Simulation summary

Formula  Symmetry  System  Method  Remark  Result
pristine Ru(0001)  -  reaction [C5H7O2]* + HfCp2Cl2 → Cl* + [C5H7O2]Hf(C5H5)2Cl* (HfCp2Cl2 = dichlorobis(cyclopentadienyl)hafnium) at a full inhibitor layer of acetylacetone (enol) (bound by Hacac → C5H7O2* + ½ H2; 2.5 per nm²), cell footprint 1.57 nm²  rev-vdW-DF2//r²SCAN+rVV10  not checked against measurements; an unconfirmed saddle  transition-state energy relative to the separated reactants 0.20 eV; activation barrier relative to the adsorbed state 1.04 eV
gaseous IrCp(C2H4)  -  name: (cyclopentadienyl)(ethylene)iridium  ωB97X-D3(BJ)  -  stockholder (Hirshfeld) charge on Ir 0.16 e; Hirshfeld charge of the cyclopentadienyl ligand 0.03 e; total Hirshfeld charge of the C2H4 fragment -0.19 e
initially bare TiN(100), after replacing 5.6 N per nm² by 3 F each  -  simulation cell with a 0.71 nm² cross-section parallel to the surface  r²SCAN+rVV10  a rebuilt layer, which a real surface needn't reach  vacuum level relative to the Fermi level 5.75 eV; work function shift with respect to the unmodified surface 2.95 eV
gas-phase reaction WOF4(NH2Me) → WOF4 + MeNH2  -  -  PBE0-D3(BJ)  this method missed its lab check  bond dissociation enthalpy at 298 K 110.9 kJ/mol; ΔS(298 K, 1 bar) for the reaction 154 J/(mol K)
SiO2 on Si(001) under 1.5% biaxial tension  -  O vacancy (charge 0; 2.6 Å into the amorphous SiO2 from the interface; nearest its centre are Si at 1.2 Å, Si at 1.5 Å and O at 2.1 Å) in a stack  PBEsol on HSE06 geometries  atoms' shifts narrowly missed their lab check; one small model of the interface  defect-induced O 1s core-level binding-energy shift without final-state effects, for an individual atom 3.9 Å from the defect centre 0.03 eV
gaseous Ni(CO)2(CNMe)  -  name: dicarbonyl(methyl isocyanide)nickel  ωB97X-D3(BJ)  -  ZPE 1.725 eV
zinc-blende SiGe  -  gold in an interstitial position (Au$_{i}$), atomically ordered alloy, minimum-energy site along the migration pathway  PBEsol  a rival form or path lies close; not checked against measurements  relaxation volume in charge state +1 with the Fermi level at the valence band maximum 20.0 Å3; relaxation volume at charge +1, Fermi level at the bottom of the conduction band 16.9 Å3
4H-SiC  P63mc  As on Si's site next to a vacancy of C, on the hexagonal site of C and the hexagonal site of Si, net spin 0 μB at charge +1 and 1 μB at charge 0  HISS  such values missed their lab check  PL FWHM (0 K, hole capture, initial charge 0) 0.37 eV
Ti$_2$CN  I4$_1$/amd  vacancy-assisted molybdenum migration, ordered alloy, substitutional on the Ti site, paired with a Ti vacancy  PBEsol on r²SCAN geometries  the same calculation in r2SCAN missed its lab check  activation energy for diffusion with a frozen-in vacancy concentration 4.41 eV
α-quartz SiO2(0001) with 9.7 geminal silanols per nm²  -  band of the O-H stretch of hydrogen-bonded OH bonded to Si (the lower in wavenumber of 2 such; 7 modes per cell), cell covering 1.4 square nanometres  rev-vdW-DF2  -  d$_{avg}$ of the bonds involved in the stretching mode 0.992 Å
baddeleyite-type hafnium(IV) oxide  -  ruthenium substituting for hafnium (RuHf), total magnetization (μB): 0 for q = -2, 1 for q = -3  HSE06  a lower electronic state was found; one charge is never the lowest (negative U); one vibration describes it poorly; such values missed their lab check  dimensionless Huang–Rhys coupling constant S for the defect relaxing in charge state -2 from its charge -3 geometry 89; effective phonon energy ħΩ in charge state -2, along the -2/-3 configuration coordinate 27 meV; effective phonon energy ħΩ in charge state -3, along the -2/-3 configuration coordinate 22 meV
the gas-phase dissociation La(vinyl)Cl2⁻ → La(vinyl)Cl⁻ (rearranged) + Cl  -  -  ωB97M-V//ωB97X-D3(BJ)  not checked against measurements  energy of dissociation at 0 K 5.62 eV
MgCl$_2$(10$\bar{1}$4)  -  top Mg atom (originally bonded to 5 Cl) carrying 1 py (py = pyridine), simulation cell with a 1.56 nm² cross-section parallel to the surface  r²SCAN+rVV10  -  Bader charge of the Mg atom 1.74 e; total Bader charge of the ligands 0.02 e; outward displacement of the Mg atom 0.33 Å; shortest Mg–surface bond length 2.44 Å; number of remaining Mg–surface bonds 5
cubic BAs  F-43m  W on B's site  r2SCAN  the spin is unsure  unpaired-spin count for q = +1 0.0; unpaired-spin count for q = 0 1; unpaired-spin count for q = -1 0.0; unpaired-spin count for q = -2 1; on-site magnetic moment of W in the 0 charge state, integrated over the PAW sphere 0.32 Bohr magnetons; on-site magnetic moment of W in the -2 charge state, integrated over the PAW sphere 0.29 Bohr magnetons
melt-quenched amorphous InGaZnO$_4$ (quench rate 270 K/ps)  -  Zn atom (neighbours O at 1.89, 1.90, 1.95 and 2.27 Å; nearest metal Zn at 2.97 Å; 2.9 Å from the defect) at interstitial H (charge +1; as a hydroxyl; nearest metals Ga at 2.4 Å, Zn at 2.5 Å, Zn at 2.6 Å, In at 2.9 Å and Zn at 2.9 Å)  r2SCAN  such values missed their lab check; a learned potential made the glass; includes a lasting rearrangement of the glass  electric quadrupole interaction constant C_Q(⁶⁷Zn) 40.5 MHz; quadrupolar asymmetry parameter η$_Q$ 0.39
Si(110), H-capped at every top Si atom, with F in place of 9.6 H per nm²  -  simulation cell with a 1.25 nm² cross-section parallel to the surface  r²SCAN+rVV10  from a provisional projection  ⟨ICOHP⟩ of F–Si bonds, added F bound to 1 Si -8.11 eV; mean BO(F–Si) by ICOBI, added F bonded to 1 Si 0.66
the reaction AlBr2* → AlBr* + Br* on W(110)  -  -  harmonic transition-state theory on r²SCAN+rVV10//rev-vdW-DF2  the same calculation in rev-vdW-DF2 missed its lab check on barriers; a bond is so stretched that an adsorbate may be little more than its pieces; the barrier may be far too high, as the path may not begin at the reactant's lowest pose; the path may not begin at the reactant's pose; the saddle is mainly another motion than the bond's breaking  log10 of the forward rate constant in s⁻¹ at 200 °C 6.9; log10 of the forward rate constant in s⁻¹ at 300 °C 7.8; log10 of the forward rate constant in s⁻¹ at 400 °C 8.5
short-circuited NiSi$_2$(111)/Al$_{0.75}$Sc$_{0.25}$N(0001)/NiSi$_2$(111) capacitor with a wurtzite film and Si-terminated electrodes  -  8 cation planes thick, ordered alloy with zigzag chains of the rarer cation, fluorite-type NiSi2 strained to fit the film, abrupt single-domain model, at the interface that the polarization points toward  r²SCAN+rVV10  not checked against measurements  Al(film)–Si(electrode) contacts per unit interface area 8.4 per nm²; closest Al(film)···Si(electrode) contact 2.59 Å; average Al(film)–Si(electrode) bond length 2.61 Å; Sc(film)–Ni(electrode) contacts per unit interface area 2.8 per nm²; closest Sc(film)···Ni(electrode) contact 2.88 Å; average Sc(film)–Ni(electrode) bond length 2.88 Å
gaseous [InI3]2  -  name: indium triiodide dimer  PBE0-D3(BJ)//ωB97X-D3(BJ)  not checked against measurements; probably a little low, as the bonds to iodine come out too short  EA_vert 1.72 eV; anion VDE 3.61 eV
interstitial N at the Σ3 (111)[1-10] symmetric tilt grain boundary in CsCl-type RuAl  -  3.24 solute atoms per nm²  r2SCAN  the solute's site lies off the boundary plane  min. N-Al interatomic distance, d$_{min}$ 1.84 Å; min. N-Ru interatomic distance, d$_{min}$ 2.02 Å; net atomic charge of the N solute from Bader analysis -1.77 e; normal expansion relative to the clean grain boundary 0.20 Å
moly disilicide  I4/mmm  free-standing [001] NW (diameter 1.02 nm), wire stoichiometry Mo$_{16}$Si$_{32}$, 48 atoms in the 1D unit cell  r2SCAN  this method missed its lab check on elements' work functions  workfunction ϕ 4.33 eV
indium zinc oxide (amorphous, 1 In per 2 Zn)  -  In atom (neighbours O at 2.12, 2.17, 2.18, 2.19 and 2.20 Å; nearest metal Zn at 2.87 Å; 2.19 Å from the defect) at an O vacancy (charge +1; the missing O was bonded to 3 In and 2 Zn; nearest metals Zn at 1.8 Å, In at 2.2 Å, In at 2.4 Å, Zn at 2.5 Å and In at 2.7 Å)  LAK on r²SCAN geometries  not checked against measurements; a learned potential made the glass; it may ionize in a larger cell; the isotropic part lacks core polarization; this form is never the stable one in HSE06  ¹¹⁵In Fermi contact hyperfine coupling 940 MHz; ¹¹⁵In HFCC (smallest-magnitude principal component) 892 MHz; intermediate-magnitude principal value of the ¹¹⁵In hyperfine tensor 894 MHz; ¹¹⁵In A-tensor principal value (largest by absolute value) 1033 MHz
polar Pca2₁ phase of ZrO$_2$ with 6.25 cat.% Mg and compensating vacancies on 3.12% of O sites  -  coherently strained (111) film, 0% biaxial, disorder represented by one Zr$_{30}$Mg$_2$O$_{62}$ quasirandom cell, single ferroelectric domain, 1-axis long, 3-axis parallel to the fluorite-referenced polarization  r2SCAN  not checked against measurements  e33 piezoelectric coefficient -0.53 C/m²; e31 piezoelectric coefficient -0.20 C/m²; e32 piezoelectric coefficient -1.51 C/m²; e15 piezoelectric coefficient 0.01 C/m²; e24 piezoelectric coefficient 0.88 C/m²
wurtzite GaN  P63mc  vacancy of Ga, charge 0, spin 3/2, about C3v symmetry, nucleus: Ga with 4 N at 1.94 to 1.96 Å, 4.93 Å from the atom with the most spin  PBEsol on HSE06 geometries  -  ⁶⁹Ga quadrupolar coupling constant C$_Q$ 3.24 MHz; N↑ − N↓ in the atom's Voronoi cell -0.001 electrons